rhombohedral Ca$_2$Mg$_2$Al$_{15}$(11$\bar{2}$3) slab (R$\bar{3}$m); r2SCAN meta-GGA; specific surface energy: 0.83 J/m²